Calculated properties

With DFT (PBEsol), we obtain for barium hexafluorostannate (Fm-3m, cubic) an electron effective mass of 0.73 m_0.
Calculations on Sr3Sb2O8 (R-3m, rhombohedral) (-1% biaxial strain in the (0001) plane) with DFT (PBEsol) yield an electron effective mass of 0.36 m_0.
Calculations on NaAu3ZrTe4 (P-42m, tetragonal) (-3.6% biaxial strain in the (100) plane, other dimensions held) with HSE06 hybrid DFT yield an electron effective mass of 0.65 m_0.
Calculations on Al2In4SbPAs4 (Cm, monoclinic) with HLE16 yield an electron effective mass of 0.06 m_0.